Computed values

Crystal; Space group; Functional; Remark; Formation enthalpy [eV atom⁻¹]; measured
WAl2Mo2C5; R3m; GAM; doubtful: it includes the strain energy of another functional's geometry; 0.80; -
β-iron monoboride; -; RPA@PBEsol; doubtful: it includes the strain energy of another functional's geometry; -0.29; formation enthalpy -72.8 kJ/mol (orthorhombic, 298 K)
Mg₃SnSi₂O₈; C2/m; SevenNet-l3i5 (machine-learned potential); -; -2.40; -
Zr₄CoPdP₂ (zirconium cobalt palladium phosphide); Pm; HSE06; doubtful: it includes the strain energy of another functional's geometry; -1.01; -
lithium iodide; P6₃/mmc; vdW-DF-C09; -; -1.75; LiI (cubic, Fm-3m): formation enthalpy -270.3 kJ/mol (298 K)
La3In3ZrTe8; R-3m; AM05; doubtful: it includes the strain energy of another functional's geometry; -0.97; -
Ti-Pt compound TiPt₇; I4/mmm; vdW-DF2; doubtful: it includes the strain energy of another functional's geometry; -0.30; -
Sc₄GaC₂Bi; P6̄m2; PET-OMat-S (machine-learned potential); -; -0.62; -